Simulation summary

PBE0-D3(BJ)//ωB97X-D3(BJ) run on O-loss channel forming POI⁻ in DEA to gaseous PO2I (remark: not checked against measurements) finished: thermodynamic threshold (T = 0 K) = 3.12 eV